{"compound": "GaLuN₂", "space_group": "P4/mmm, #123", "method": "DFT (r2SCAN)", "remark": "doubtful", "DOS within ~0.2 eV of E_F [states/eV per atom]": 0.048}
{"compound": "HfO₄W", "space_group": "Pc, #7", "method": "DFT (r2SCAN)", "remark": "doubtful: it includes the strain energy of another functional's geometry", "enthalpy of formation [eV/atom]": -2.8}
{"compound": "Fe₂Ge₂Na₂O₇", "space_group": "Ama2, #40", "method": "PBE+U", "mean atomic volume [Å³ per atom]": 14}
{"compound": "AgCuSe", "space_group": "P4/nmm", "system": "+1% uniaxial strain along [110]", "method": "DFT-PBEsol", "lattice parameter a [Å]": 4.074, "unit-cell parameter c [Å]": 6.101, "calculated density [g cm⁻³]": 8.213, "average nearest-neighbor distance ⟨d_NN⟩ [Å]": 2.610, "shortest Ag–neighbor distance in the first coordination shell [Å]": 2.690, "longest Ag bond length in the first coordination shell [Å]": 2.918, "lab value": "unstrained AgCuSe (Cu2Sb type, P4/nmm): a = 4.08, c = 6.29 Å; unstrained AgCuSe (tetragonal, P4/nmm): density = 7.91 g/cm³"}
{"compound": "AlB2-type titanium diboride", "space_group": "P6/mmm, #191", "system": "+1.12% shear strain between [0001] and [1-100]", "method": "SevenNet-0 (machine-learned potential)", "strain-induced change in total energy [meV atom⁻¹]": 0.507, "shear stress component [GPa]": 1.688}
{"compound": "Al₃AsSb₂", "space_group": "Imm2, #44", "method": "DFT (r2SCAN)", "remark": "doubtful: it includes the strain energy of another functional's geometry", "enthalpy of formation [eV/atom]": -0.4}
{"compound": "Ag4MnVO6", "space_group": "C2/c", "method": "PBE+U", "enthalpy of formation [eV/atom]": -1.2}
{"compound": "bismuth ferrite (BiFeO₃)", "space_group": "R3c, #161", "system": "+1.5% biaxial strain in the (0001) plane, other dimensions held", "method": "LDA+U", "remark": "not the ground state", "net magnetic moment μ [μB per atom]": 1.0, "lab value": "BiFeO3 (perovskite): saturation moment per atom = 0.01 μB (in a saturating field, 5 K, weak ferromagnetism of canted antiferromagnet, epitaxial film, SQUID magnetometry)"}
{"compound": "GeO₇SnY₂", "space_group": "Cm, #8", "system": "-1.5% biaxial strain in the (010) plane", "method": "optB88-vdW", "theoretical minimum direct band gap [eV]": 3.414}
{"compound": "Ba₂O₆SnZr", "space_group": "P4/mmm, #123", "method": "DFT (r2SCAN)", "calculated density [g cm⁻³]": 6.649, "average nearest-neighbor distance ⟨d_NN⟩ [Å]": 2.250, "lattice parameter a [Å]": 5.884, "unit-cell parameter c [Å]": 4.188, "mean distance between the zirconium site and the 6 closest atoms [Å]": 2.094}
{"compound": "Fe₃RuSc₂", "space_group": "P6₃/mmc, #194", "method": "DFT-PBE", "theoretical E_g sampled on the k-grid (possibly larger than the full-zone gap, set to 0 when less than 0.1 eV) [eV]": 0.00}
{"compound": "Cl₆TeTl₂", "space_group": "Fm3̄m, #225", "system": "+1% uniaxial strain along [001]", "method": "DFT (LDA)", "softest optical mode frequency at q = 0 (negative if unstable) [1/cm]": -48.27}